vdW-DF3-opt2 gives a slab model of the (110) surface of Zr2MoCu (with a thickness of about 7 Å) a work function of 4.45 eV.
HSE06 predicts that P substituting for Sb in KB2SbO6 [R-3] (1 in 4) has a computed widest gap near the Fermi level of 5.585 eV and a computed gap between filled and empty levels of 5.585 eV.
vdW-DF3-opt1 predicts that a neutral vacancy on the Cu sublattice (V_Cu) in Sc2CuAl [P4/mmm] (vs. pure elements, 32 atoms/cell) (remark: doubtful: it includes the strain energy of another functional's geometry) has a formation energy of 1.25 eV.
HSE06 gives Zn on the Ga site (Zn_Ga) (site 1 of 2) in Ga3AlP4 [C222_1] (site fraction 1/12) (remark: doubtful: it includes the strain energy of another functional's geometry) a substitution energy of 1.48 eV.
SOGGA predicts that the (010) surface of η-AuSn4 [Ccce] (17.6 Å film) (remark: doubtful) has a density of states within about 0.2 eV of the Fermi level of 0.511 states/eV per atom.
PBEsol gives NaAgZn2In2S6 [Pm] a computed band gap of 0.54 eV.
HISS predicts that the (11-20) face of LaAgSeTe [R-3m] (11.8 Å thin film) has a computed band gap of 2.52 eV.
DD-PBE0 gives Ruddlesden-Popper SrGd2Al2O7 a computed widest gap near the Fermi level of 5.666 eV, a computed gap between filled and empty levels of 5.666 eV and a largest spin moment on one atom of 6.922 μB.